Computed values

crystal  space group  method  remark  result
C₁₄H₈N₂O₂  P2₁/c  r2SCAN+rVV10  -  single-crystal elastic constant C46 3.2 GPa
Mg₂Ir₅CuB₂  P4/mbm  r2SCAN  elastically unstable  single-crystal elastic constant C11 217 GPa; single-crystal elastic constant C12 270 GPa; single-crystal elastic constant C13 150 GPa; single-crystal elastic constant C33 460 GPa; single-crystal elastic constant C44 105 GPa; single-crystal elastic constant C66 101 GPa